Computed values

crystal & system & theory & remark & result \\
\hline
clean Ru(0001) & surface Ru atom (bonded to 9 Ru, and to Cl and Nb of the adsorbate; 0.1 Å above the adsorbate-free surface's top heavy atom; one of 2 alike) beside intact adsorbed NbCl5, areal coverage of 0.99 per square nanometer & r²SCAN ΔSCF on r²SCAN+rVV10 geometries & its lab check passed, but had no case like this & Ru 3d5/2 binding energy (referenced to the Fermi level, calibrated to one measured line) 279.75 eV; Ru 3d5/2 CLS relative to the substrate component -0.25 eV; Ru 3d5/2 BE shift from the substrate line (initial-state part only) -0.21 eV; relaxation contribution to the Ru 3d5/2 chemical shift with respect to the substrate peak -0.04 eV \\
bare RuAl(110) surface & surface Ru atom (bonded to H, 6 Al and 4 Ru, and to C of the adsorbate; 0.1 Å above the adsorbate-free surface's top heavy atom; one of 2 alike) beside intact adsorbed MgCp2, areal coverage of 1.00 per square nanometer & r²SCAN ΔSCF on r²SCAN+rVV10 geometries & its lab check passed, but had no case like this; partly dissociated, with a bond stretched by over 18%; its calibration, in a metal, may not carry over; at best metastable, as a reacted form is lower & Ru 3d5/2 binding energy (referenced to the Fermi level, calibrated to one measured line) 278.69 eV \\